According to r²SCAN+U, RbFeSi2O6 in #15 has a magnetization M of 0.00 μ_B/atom. At the r2SCAN level, SiB3 in Imma shows a bulk modulus of 163 GPa. At the r²SCAN+U level, Cu2CoSiO5 in #15 shows a modulus of rigidity (G) of 31 GPa and a Young's modulus of 84 GPa. According to r²SCAN+rVV10, Cu2HgGeTe2Se2 in #5 has a calculated band gap of 0.00 eV. According to r²SCAN0, antifluorite Mg2Ge in #225 has a volume per atom of 21.3 A^3/atom. At the r²SCANh level, Ca4Sn3O10 in #64 shows a calculated min. direct gap of 4.11 eV and a density ρ of 4.885 g/cm³. At the r2SCAN level, ZnSc3N2 in #194 shows a modulus of rigidity (G) of 63.3 GPa and a Young's modulus of 162 GPa. At the r2SCAN level, Cu6InO8 in #225 shows an enthalpy of formation of -0.91 eV atom⁻¹.